Calculated properties

## Ba2SrGe2Si2Se (Ima2), plane: (1 0 0)
r²SCAN+rVV10 results
bandgap shift for +1% in-plane strain: 33 meV